DFT results

| compound | symmetry | functional | remark | E_mix (ref. NaCu3TiSe4 and NaLi3TiSe4, both P-43m) [meV atom⁻¹] |
|---|---|---|---|---|
| TiCu2LiNaSe4 | P-42m, no. 111 | r2SCAN | doubtful: the cell and its end members may not have kept one structure | -11.63 |